Computed values

With DFT (r2SCAN), we obtain for TiMo8 (I4/mmm) a reflectance at 450 nm of 57 %, a reflectance at 550 nm of 59 %, a reflectance at 633 nm of 59 % and a reflectance at 650 nm of 60 %.
With DFT (r2SCAN), we obtain for CaScTiPt$_2$ (I$\bar{4}$m2) an electronic DOS at the Fermi energy of 0.88 per eV per atom.
With DFT (r2SCAN), we obtain for CaTaNb$_2$O$_8$ (Cmmm) a mean Bader basin volume V$_{Bader}$ of Ca of 11.1 Å³, a mean Bader basin volume V$_{Bader}$ of Ta of 8.9 Å³, a mean Bader basin volume V$_{Bader}$ of Nb of 10.0 Å³ and a mean Bader basin volume V$_{Bader}$ of O of 13.6 Å³.
Calculations on K$_2$TiOSe$_2$ (C2/m) with r2SCAN+rVV10 yield a volume of 29 Å^3/atom.
Calculations on Ba$_2$V$_2$O$_7$ (P$\bar{1}$) with DFT (r2SCAN) yield an effective mass of holes at 3° to the ac-plane normal of 11 mₑ, a hole eff. mass (25° from a) of 27 mₑ and a m$_h$* (26° from c*) of 47 mₑ.
Calculations on Fr$_2$NpF$_6$ (P$\bar{3}$m1) with DFT (r2SCAN) yield a Np–F nearest-neighbor distance of 2.17 angstrom and a Fr–F nearest-neighbor distance of 3.14 angstrom.
With r2SCAN+SOC, we obtain for InSnS$_2$Br (P2$_1$/m) a r²SCAN energy gap with spin-orbit interaction of 1.50 eV.
Calculations on Sr$_3$In$_9$Ga$_2$ (Immm) with DFT (r2SCAN) yield a shear elastic modulus of 16.4 GPa, an E of 43.5 GPa, a Poisson coefficient of 0.33, a density of 6.28 g cm⁻³, a hydrostatic bulk modulus of 41.5 GPa and a Ranganathan–Ostoja-Starzewski anisotropy index of 0.18.
With DFT (r2SCAN), we obtain for Sr2IrO4 (I4/mmm) a Re(ε) at 633 nm of 3.6 and an imaginary dielectric function ε$_2$(633 nm) of 0.25.
With r2SCAN+U, we obtain for CaLa$_2$CoO$_6$ (P$\bar{1}$) a formation energy of -2.9 eV/atom.
With DFT (r2SCAN), we obtain for Sr2Ag6ZnIn (C2/m) a N_4d(E$_F$) of Sr in states/(eV·Sr atom) of 0.62, a N_4d(E$_F$) of Ag in states/(eV·Ag atom) of 0.045, a N_3d(E$_F$) of Zn in states/(eV·Zn atom) of 0.006, a N_5s(E$_F$) of In in states/(eV·In atom) of 0.067 and a N_5p(E$_F$) of In in states/(eV·In atom) of 0.87.
With DFT (r2SCAN), we obtain for WRhPdPt (P4mm) a volume of 15 Å^3/atom.